First-principles data

Bi<sub>2</sub>Sb<sub>2</sub>TeSe<sub>5</sub> (P2<sub>1</sub>/m, No. 11) | HSE06 | theoretical direct gap E<sub>g</sub>^dir 0.65 eV